h-BN (space group P63/mmc), vacancy of N next to interstitial H, at the measured lattice, charge +1, spin 1/2, about Cs symmetry, nucleus: B with 3 N at 1.42 to 1.45 Å, 2.5 Å from the atom with the most spin by r2SCAN on HSE06 geometries (remark: this charge is never the stable one) => e²qQ/h for ¹¹B 3.76 MHz, Voronoi atomic spin population ρ 0.007 electrons
α-quartz O2Si, Si-site B, charge 0, spin 1/2, about C1 symmetry, nucleus: B with 3 O at 1.37 Å, part of the defect, 2.39 Å from the atom with the most spin by HSE06 hybrid DFT => e²qQ/h for ¹¹B 3.37 MHz, EFG asymmetry parameter η 0.08, Voronoi atomic spin population ρ -0.002 electrons, integrated p spin density inside the atomic PAW sphere -0.001 electrons